MoN2 in No. 194, under 5 GPa | DFT (PBEsol) | volume: 9.2 Å³ per atom
Zn2MgO3 in P-3m1 | MACE-MPA-0 (machine-learned potential) | volume: 10.0 Å³ per atom